Simulation summary

Q: What does CCSD(T)//ωB97X-D3(BJ) give for dissociative electron attachment to gas-phase WCl5(SH) yielding Cl⁻ and WCl4(SH) (remark: not checked against measurements; some of this molecule's thresholds have a large triples correction)?
A: The thermochemical threshold energy at 0 K is -1.72 eV.

Task: estimate the PBE0-D3(BJ)//ωB97X-D3(BJ) result for the gas-phase dissociative electron attachment e⁻ + MoCl(NCMe)2 → MoCl(NCMe)⁻ (rearranged) + MeCN (NCMe: acetonitrile) (remark: not checked against measurements).
Answer: thermochemical threshold energy at 0 K 0.45 eV